1. V2MoS6, sheet: DFT (PBEsol) mean nearest-neighbour distance 2.327 Å, height difference Δz between the highest and lowest atoms 3.118 Å, a-axis length 3.126 Å, b 16.23 Å, mean distance between the vanadium site and the 6 closest atoms 2.328 Å
2. YZnSn (Imma), on the lattice of YZnPb: DFT (PBE) mean nearest-neighbour distance 2.998 Å, mean distance between the tin site and the 12 closest atoms 3.236 Å
3. SnReSe4 (P-6m2), +1.2% shear strain between [11-20] and [1-100]: rev-vdW-DF2 mean nearest-neighbour distance 2.646 Å, shortest Re–X distance (X in the first shell) 2.563 Å, maximum distance from Re to its first-shell neighbors 2.570 Å
4. CuIn4 (I4/mmm), +3% uniaxial strain along [100], other dimensions held: DFT (PBE) mean nearest-neighbour distance 3.058 Å, shortest Cu–X distance (X in the first shell) 2.895 Å, maximum distance from Cu to its first-shell neighbors 2.895 Å
5. vanadium(II) selenide (Cmcm), +0.75% shear strain between [010] and [001]: DFT (PBEsol) mean nearest-neighbour distance 2.551 Å, shortest V–X distance (X in the first shell) 2.547 Å, maximum distance from V to its first-shell neighbors 2.575 Å
6. CoV2Se4 (C2/m), +2% uniaxial strain along [100], other dimensions held: DFT (r2SCAN) mean nearest-neighbour distance 2.426 Å, shortest Co–X distance (X in the first shell) 2.415 Å, maximum distance from Co to its first-shell neighbors 2.477 Å
7. TiVW2N2 (C222_1), -3% biaxial strain in the (001) plane, other dimensions held: DFT (r2SCAN) mean nearest-neighbour distance 2.037 Å, shortest W–X distance (X in the first shell) 2.055 Å, maximum distance from W to its first-shell neighbors 2.104 Å
8. ordered Ta0.6Nb0.4Ru (P4/mmm), -3% biaxial strain in the (110) plane, other dimensions held: DFT (PBEsol) mean nearest-neighbour distance 2.628 Å, shortest Ru–X distance (X in the first shell) 2.604 Å, maximum distance from Ru to its first-shell neighbors 3.185 Å
9. cubic perovskite barium ruthenium trioxide (Pm-3m), +2% uniaxial strain along [111], other dimensions held: DFT (PBEsol) mean nearest-neighbour distance 2.161 Å, shortest Ba–X distance (X in the first shell) 2.808 Å, maximum distance from Ba to its first-shell neighbors 2.846 Å
10. fcc palladium: DFT (PBEsol) mean nearest-neighbour distance 2.739 Å, a-axis length 3.873 Å, mean distance between the palladium site and the 12 closest atoms 2.739 Å; vs experiment: a = 3.89 Å (cubic)
11. Te (Pm-3m), +1.12% shear strain between [100] and [001]: DFT-LDA mean nearest-neighbour distance 3.131 Å, shortest Te–X distance (X in the first shell) 3.131 Å, maximum distance from Te to its first-shell neighbors 3.131 Å
12. Ga2AlAs3 (Imm2), +2% biaxial strain in the (001) plane, other dimensions held: DFT (PBEsol) mean nearest-neighbour distance 2.484 Å, shortest Al–X distance (X in the first shell) 2.486 Å, maximum distance from Al to its first-shell neighbors 2.491 Å
13. GaAlN2 (P3m1), -2.4% biaxial strain in the (11-20) plane, other dimensions held: DFT (PBE) mean nearest-neighbour distance 1.892 Å, shortest Ga–X distance (X in the first shell) 1.916 Å, maximum distance from Ga to its first-shell neighbors 1.949 Å
14. La4Mn3FeSi4 (Pmm2), +3% biaxial strain in the (001) plane, other dimensions held: DFT (PBEsol) mean nearest-neighbour distance 2.590 Å, shortest La–X distance (X in the first shell) 3.013 Å, maximum distance from La to its first-shell neighbors 3.315 Å
15. SnSiO4 (F-43m), on the lattice of TiSiO4: DFT (PBEsol) mean nearest-neighbour distance 1.620 Å, mean distance between the tin site and the 4 closest atoms 1.850 Å
16. GeSn5N8 (F-43m), +3% uniaxial strain along [001], other dimensions held: DFT (r2SCAN) mean nearest-neighbour distance 2.076 Å, shortest Ge–X distance (X in the first shell) 1.995 Å, maximum distance from Ge to its first-shell neighbors 1.995 Å
17. ThV2H2 (P6/mmm), on the lattice of ThCu2H2: DFT (r2SCAN) mean nearest-neighbour distance 2.067 Å, mean distance between the vanadium site and the 2 closest atoms 1.972 Å
18. ordered Cs0.5K0.5YCdN2 (I-42m), +1.6% biaxial strain in the (001) plane, other dimensions held: DFT (PBEsol) mean nearest-neighbour distance 2.459 Å, shortest K–X distance (X in the first shell) 3.155 Å, maximum distance from K to its first-shell neighbors 3.230 Å
19. ScVBr6 (P-31m), on the lattice of ScVCl6: PBE+D3(BJ) mean nearest-neighbour distance 2.524 Å, mean distance between the bromine site and the 2 closest atoms 2.558 Å
20. GeBiSbTe4, sheet, +2% biaxial strain in its plane: DFT (PBEsol) mean nearest-neighbour distance 2.990 Å, height difference Δz between the highest and lowest atoms 10.83 Å, shortest Ge–X distance (X in the first shell) 2.835 Å, maximum distance from Ge to its first-shell neighbors 2.835 Å
21. Pb2SnZrO6 (P4/mmm), on the lattice of Pb2SnTiO6: DFT (PBEsol) mean nearest-neighbour distance 2.155 Å, mean distance between the zirconium site and the 6 closest atoms 2.009 Å
22. AlBP2 (P3m1), on the lattice of GaBP2: DFT (r2SCAN) mean nearest-neighbour distance 2.078 Å, mean distance between the aluminum site and the 4 closest atoms 2.276 Å
23. Ti2O3 (R-3c), on the lattice of Fe2O3: DFT (PBEsol) mean nearest-neighbour distance 1.863 Å, mean distance between the titanium site and the 6 closest atoms 1.908 Å
24. HfZr2N3 (P-3m1), on the lattice of HfTi2N3: DFT (r2SCAN) mean nearest-neighbour distance 2.161 Å, mean distance between the zirconium site and the 6 closest atoms 2.185 Å
25. VGaP (P-62m), on the lattice of TaGaP: DFT (PBEsol) mean nearest-neighbour distance 2.580 Å, mean distance between the vanadium site and the 10 closest atoms 2.754 Å
26. Ti2TaWAl8 (Imm2), +1.5% uniaxial strain along [100], other dimensions held: DFT (PBEsol) mean nearest-neighbour distance 2.688 Å, shortest Ta–X distance (X in the first shell) 2.712 Å, maximum distance from Ta to its first-shell neighbors 3.108 Å
27. ordered Ta0.5Nb0.5As0.5P0.5 (Imm2), +1% biaxial strain in the (100) plane, other dimensions held: DFT (PBE) mean nearest-neighbour distance 2.577 Å, shortest Ta–X distance (X in the first shell) 2.586 Å, maximum distance from Ta to its first-shell neighbors 2.650 Å
28. distrontium silicide (Fm-3m), on the lattice of Ca2Si: DFT (r2SCAN) mean nearest-neighbour distance 3.103 Å, mean distance between the strontium site and the 4 closest atoms 3.103 Å
29. TaVCo4 (F-43m), -3.6% uniaxial strain along [001], other dimensions held: DFT (PBEsol) mean nearest-neighbour distance 2.380 Å, shortest V–X distance (X in the first shell) 2.619 Å, maximum distance from V to its first-shell neighbors 2.794 Å
30. PtNiGeSi (Pm), +3% biaxial strain in the (001) plane, other dimensions held: DFT (PBE) mean nearest-neighbour distance 2.416 Å, shortest Pt–X distance (X in the first shell) 2.457 Å, maximum distance from Pt to its first-shell neighbors 3.051 Å
31. Sr3Al2Sn2 (Immm), +4.5% biaxial strain in the (001) plane, other dimensions held: DFT (PBEsol) mean nearest-neighbour distance 3.034 Å, shortest Sn–X distance (X in the first shell) 2.782 Å, maximum distance from Sn to its first-shell neighbors 2.782 Å
32. As4P3I3, two-dimensional crystal, +2% biaxial strain in its plane: DFT (PBE) mean nearest-neighbour distance 2.549 Å, height difference Δz between the highest and lowest atoms 6.031 Å, shortest P–X distance (X in the first shell) 2.293 Å, maximum distance from P to its first-shell neighbors 2.614 Å